- Ba2BiNbO6 (space group R3), neutral Ba vacancy (site 1 of 2), 30-atom cell: LDA max. atomic spin moment ms 0.000 μB
- Sr3CaFe4O12 (space group P4/mmm), iron-site ruthenium (Ru(Fe)), site fraction 1/8: r2SCAN+rVV10 (remark: doubtful: it includes the strain energy of another functional's geometry) ΔE_sub 1.17 eV
- MgAs2 (space group Pna21): PBEsol average volume per atom 26.8 Å^3/atom
- GaAl5P4As2 (space group P3m1): PET-OMat-S (machine-learned potential) elastic tensor component C44 39.12 GPa, Voigt-Reuss-Hill Poisson ratio ν_VRH 0.254, Vickers hardness predicted by an empirical model 6.706 GPa
- Pt (space group P63/mmc): HSE06 D(E) averaged from about 0.4 eV below to about 0.4 eV above EF 1.174 states/eV per atom
- LaInO(100) surface (space group P4/nmm), 10.1 Å thick film: r2SCAN calculated E_gap 0.00 eV
- Ag4BiSb (space group F-43m), neutral silver antisite on the antimony site (Ag(Sb)), 48-atom host supercell: AM05 D(E) averaged from about 0.4 eV below to about 0.4 eV above EF 0.395 states/eV per atom
- Fr2LiInCl6 (space group Fm-3m), neutral vacancy on the lithium sublattice (V(Li)), 40-atom host supercell: r2SCAN+D4 (remark: doubtful) M_tot per cell 0.987 μB
- WPt3Cu2 (space group P4/mmm): LDA D(E) averaged from about 0.4 eV below to about 0.4 eV above EF 0.625 states/eV per atom
- HfTa2NbC4 (space group R3m): r2SCAN lattice constant a 3.186 Å, cell length c 31.26 Å, mass per unit volume 12.35 g cm⁻³, mean distance to the closest neighbouring atom 2.243 Å, min. internuclear distance 2.226 Å
- BaGeP2 (space group I-42d), neutral germanium antisite on the phosphorus site (Ge(P)), 32-atom host supercell: r2SCAN average nearest-neighbor outward relaxation at the defect site 0.034 Å, greatest distance moved by any host atom 0.095 Å
- Ti5MoSi4 (space group P4/m): PBEsol ΔEf -0.82 eV per atom
- InAlPAs(100) surface (space group Pmn21), 4.1 Å thick film: HSE06@PBE calculated E_gap 2.57 eV
- BaCaMn2O5 (space group P4/mmm), calcium-site bismuth (Bi(Ca)), site fraction 1/4: HSE06 (remark: not the ground state) M_tot per cell 33 μB, max. atomic spin moment ms 3.587 μB
- ordered Ga0.7Al0.3(110) surface (space group C2/m), 15.3 Å thick film: PET-OMAD-S (machine-learned potential) surface energy 0.62 J/m^2
- Zr4Ni7Ge6 (space group Im-3m): r2SCAN lattice constant a 7.895 Å
- MgHg2Zn2Te5 (space group Imm2), (100) surface, 4.4 Å film: HSE06 calculated E_gap 2.26 eV
- InFeB2O6 (space group R-3): TM (remark: not the ground state) max. atomic spin moment ms 1.037 μB
- Ni6Zn8Ga(10-11) surface (space group R-3), 11.1 Å thick film: HSE06 D(E) averaged from about 0.2 eV below to about 0.2 eV above EF 0.368 states/eV per atom
- wurtzite MgSe, selenium-site silicon (Si(Se)), site fraction 1/36: r2SCAN ΔE_sub 5.76 eV
- Nb2MoAlC2 (space group P3m1), neutral vacancy on the aluminum sublattice (V(Al)) (next to 6 Al, 3 Mo and 3 Nb), 48-atom host supercell: PBEsol D(E) averaged from about 0.4 eV below to about 0.4 eV above EF 0.435 states/eV per atom
- CrAl8(001) surface (space group I4/mmm), 3.9 Å thick film: PBEsol (remark: doubtful) D(E) averaged from about 0.2 eV below to about 0.2 eV above EF 0.594 states/eV per atom, spin polarisation near the Fermi level -1.95 %
- MgPtGa3(100) surface (space group I4mm), 7.6 Å thick film: vdW-DF-cx E_vac − EF 3.89 eV
- Ir3InAl2(110) surface (space group P4/mmm), 10.5 Å thick film: WC E_vac − EF 4.95 eV
- Ga3BNP3 (space group Cm): TPSS (remark: doubtful: it includes the strain energy of another functional's geometry) ΔEf -0.27 eV per atom
- VTe3 (space group P21/m): vdW-DF-C09 D(E) averaged from about 0.2 eV below to about 0.2 eV above EF 0.543 states/eV per atom, spin polarisation near the Fermi level 31.04 %, max. atomic spin moment ms 0.742 μB
- SrCaSb(100) surface (space group I4/mmm), 9.7 Å thick film: HSE12s calculated lowest direct bandgap 0.308 eV
- Mo3Rh5 (space group Amm2), molybdenum-site tantalum (Ta(Mo)) (site 3 of 3), site fraction 1/12: PBEsol D(E) averaged from about 0.4 eV below to about 0.4 eV above EF 0.794 states/eV per atom
- NaCu2H2Se2O10 (space group C2/m): r2SCAN lattice constant a 9.376 Å, lattice constant b 6.245 Å, cell length c 7.748 Å
- GaAl2P2Sb (space group Cm), neutral phosphorus antisite on the antimony site (P(Sb)), pure-element reservoirs, 54-atom supercell: PBEsol defect formation energy -0.77 eV
- Co2HfSi2 (space group I4/mmm): r2SCAN+rVV10+SOC D(E) averaged from about 0.4 eV below to about 0.4 eV above EF 0.475 states/eV per atom
- Y4GaScN6 (space group C2/m): AM05 (remark: doubtful: it includes the strain energy of another functional's geometry) ΔH_mix relative to Y5ScN6 (C2/m) and Ga5ScN6 (C2/m) 77.68 meV/atom